Computed values

Compound & Theory & Remark & Energy of H in the substitutional position above its ground-state configuration there [eV] & ΔE(H_i) relative to the most stable H state there [eV] \\
\hline
diffusion of hydrogen along the Σ3 (112)[1$\bar{1}$0] symmetrical tilt grain boundary in body-centered cubic tungsten & DFT (PBEsol) & the same calculation in r2SCAN missed its lab check & 2.45 & 0.00 \\
H diffusion along the Σ3 (112)[1-10] symmetric tilt grain boundary in fcc Ir & RPBE & the same calculation in r2SCAN missed its lab check & 1.06 & 0.00 \\